crystal; case; method; remark; Voronoi spin population of the atom [electrons]
silicon; Sb–vacancy pair, charge -2, spin 1/2, about D3d symmetry, nucleus: Si with 4 Si at 2.36 Å, 3.84 Å from the atom with the most spin, mean of 6 alike; r2SCAN on HSE06 geometries; "probably depends on the cell's size; sensitive to the k-mesh"; 0.003